Calculated properties

crystal & space group & theory & remark & result \\
\hline
cubic K$_2$PbZnF$_6$ & Fm$\bar{3}$m & DFT (r2SCAN) & without LO-TO splitting & top zone-centre optical mode 505 cm-1 \\
monoclinic Sn$_2$Si$_2$CGe$_3$ & Cm & hybrid DFT (HSE06) & - & E$_{form}$ 0.28 eV per atom \\